{"formula": "orthorhombic VZrHf₂N₄", "sg": "Cmmm", "xc": "r2SCAN", "computed band gap [eV]": 0.00}
{"formula": "orthorhombic SnSc₂O₅", "sg": "Cmcm", "case": "(001) surface, film 10.4 angstroms in thickness", "xc": "LDA", "remark": "doubtful: it includes the strain energy of another functional's geometry", "surface energy [J/m²]": 1.59}